Formula; Space group; Theory; Remark; Result
SnGeS4; Pc, #7; TASK; doubtful; electron effective mass 1.20 m₀
ZrNbSe2Te2; P2/m; rev-vdW-DF2; -; average volume per atom 26 Å³/atom